DFT results

ωB97M-V//ωB97X-D3(BJ) predicts that the gas-phase dissociative electron attachment e⁻ + SiH2(OiPr) → SiH(OiPr) + H⁻ (remark: not checked against measurements) has a reaction threshold energy from thermochemistry at 0 K of 1.40 eV. CCSD(T)//ωB97X-D3(BJ) predicts that the gas-phase dissociative electron attachment e⁻ + C6H5I → Ph + I⁻ (parent molecule: iodobenzene) (remark: not checked against measurements) has a reaction threshold energy from thermochemistry at 0 K of -0.10 eV. r²SCAN-D4//ωB97X-D3(BJ) predicts that the gas-phase dissociative electron attachment e⁻ + MgEt2 → MgEt + C2H5⁻ (remark: not checked against measurements) has a reaction threshold energy from thermochemistry at 0 K of 2.46 eV. r²SCAN-D4//ωB97X-D3(BJ) gives the gas-phase ion-pair formation e⁻ + VOF3 → VOF2⁺ + F⁻ + e⁻ (remark: not checked against measurements) a reaction threshold energy from thermochemistry at 0 K of 12.09 eV. B2GP-PLYP-D3(BJ)//ωB97X-D3(BJ) gives the gas-phase dissociative ionization e⁻ + FeH2(CO)2 → FeH2(CO)⁺ (rearranged) + CO + 2 e⁻ (remark: not checked against measurements) a reaction threshold energy from thermochemistry at 0 K of 7.78 eV. B2GP-PLYP-D3(BJ)//ωB97X-D3(BJ) predicts that the gas-phase dissociative ionization e⁻ + CHF=CH → C2HF + H⁺ + 2 e⁻ (parent molecule: 2-fluorovinyl radical) (remark: not checked against measurements) has a reaction threshold energy from thermochemistry at 0 K of 15.56 eV. PBE0-D3(BJ)//ωB97X-D3(BJ) predicts that the gas-phase dissociative electron attachment e⁻ + Hf(NMe2)(OH)3 → Hf(OH)3⁻ + NMe2 (remark: not checked against measurements) has a reaction threshold energy from thermochemistry at 0 K of 3.39 eV. CCSD(T)//ωB97X-D3(BJ) predicts that the SiH2Br⁺ + I + 2e⁻ channel in electron ionization of gaseous SiH2BrI (remark: not checked against measurements) has a reaction threshold energy from thermochemistry at 0 K of 10.84 eV. PBE0-D3(BJ)//ωB97X-D3(BJ) predicts that the gas-phase dissociative electron attachment e⁻ + HfCl3(NEtMe) → HfCl2(NEtMe)⁻ + Cl (remark: not checked against measurements) has a reaction threshold energy from thermochemistry at 0 K of 4.57 eV. B2GP-PLYP-D3(BJ)//ωB97X-D3(BJ) predicts that the gas-phase dissociative ionization e⁻ + InMeCl → InMe⁺ + Cl + 2 e⁻ (remark: not checked against measurements) has a reaction threshold energy from thermochemistry at 0 K of 10.03 eV. B2GP-PLYP-D3(BJ)//ωB97X-D3(BJ) predicts that the gas-phase dissociative ionization e⁻ + SnMe2I2 → SnMe2I + I⁺ + 2 e⁻ (remark: not checked against measurements) has a reaction threshold energy from thermochemistry at 0 K of 13.12 eV. ωB97M-V//ωB97X-D3(BJ) predicts that the gas-phase dissociative ionization e⁻ + StBu → tBu + S⁺ + 2 e⁻ (parent molecule: tert-butanethiyl radical) (remark: not checked against measurements) has a reaction threshold energy from thermochemistry at 0 K of 13.37 eV. ωB97M-V//ωB97X-D3(BJ) gives the gas-phase dissociative ionization e⁻ + Nb(NH2)3 → Nb(NH2)2⁺ + NH2 + 2 e⁻ (remark: not checked against measurements) a reaction threshold energy from thermochemistry at 0 K of 10.24 eV. ωB97M-V//ωB97X-D3(BJ) gives the gas-phase dissociative electron attachment e⁻ + IrS → Ir⁻ + S (remark: not checked against measurements) a reaction threshold energy from thermochemistry at 0 K of 2.66 eV. B2GP-PLYP-D3(BJ)//ωB97X-D3(BJ) gives Cl⁻ production by DEA to gas-phase SnCl4(OH2) with SnCl3(OH2) as the neutral fragment (remark: not checked against measurements) a reaction threshold energy from thermochemistry at 0 K of -0.11 eV. B2GP-PLYP-D3(BJ)//ωB97X-D3(BJ) gives the gas-phase dissociative ionization e⁻ + ScCl3(NCMe) → ScCl3⁺ + MeCN + 2 e⁻ (NCMe: acetonitrile) (remark: not checked against measurements) a reaction threshold energy from thermochemistry at 0 K of 12.41 eV. B2GP-PLYP-D3(BJ)//ωB97X-D3(BJ) predicts that the gas-phase ion-pair formation e⁻ + GeHEt2 → GeHEt⁻ + C2H5⁺ + e⁻ (remark: not checked against measurements) has a reaction threshold energy from thermochemistry at 0 K of 9.28 eV. r²SCAN-D4//ωB97X-D3(BJ) predicts that dissociative ionisation of gas-phase Mn2(CO)10 by electron impact, giving Mn(CO)5⁺, neutral Mn(CO)5 and 2 outgoing electrons (remark: the double hybrid and the other functionals disagree) has a reaction threshold energy from thermochemistry at 0 K of 9.56 eV. r²SCAN-D4//ωB97X-D3(BJ) gives the gas-phase dissociative electron attachment e⁻ + SiMe2(NiPr2) → SiMe2⁻ + NiPr2 (remark: not checked against measurements) a reaction threshold energy from thermochemistry at 0 K of 2.18 eV. r²SCAN-D4//ωB97X-D3(BJ) predicts that the gas-phase dissociative ionization e⁻ + (CH2SiCl2)2 → C2H3Cl4Si2⁺ (SMILES Cl[Si]1(Cl)[CH][Si](Cl)(Cl)C1) (rearranged) + H + 2 e⁻ (parent molecule: 1,1,3,3-tetrachloro-1,3-disilacyclobutane) (remark: not checked against measurements) has a reaction threshold energy from thermochemistry at 0 K of 12.59 eV. r²SCAN-D4//ωB97X-D3(BJ) predicts that the gas-phase dissociative electron attachment e⁻ + Ti(SiMe3)Cl3 → Ti(SiMe3)Cl2⁻ + Cl (remark: not checked against measurements) has a reaction threshold energy from thermochemistry at 0 K of 2.88 eV. B2GP-PLYP-D3(BJ)//ωB97X-D3(BJ) predicts that the gas-phase dissociative electron attachment e⁻ + SiF2(NHMe) → SiF2⁻ + NHMe (remark: not checked against measurements) has a reaction threshold energy from thermochemistry at 0 K of 2.06 eV. PBE0-D3(BJ)//ωB97X-D3(BJ) predicts that the gas-phase ion-pair formation e⁻ + SiF2Cl → SiF2⁺ + Cl⁻ + e⁻ (remark: not checked against measurements) has a reaction threshold energy from thermochemistry at 0 K of 9.89 eV. PBE0-D3(BJ)//ωB97X-D3(BJ) gives the gas-phase ion-pair formation e⁻ + MoCp(allyl) → MoCp⁺ + allyl⁻ + e⁻ (remark: not checked against measurements; a ground state's spin is unsure) a reaction threshold energy from thermochemistry at 0 K of 9.00 eV.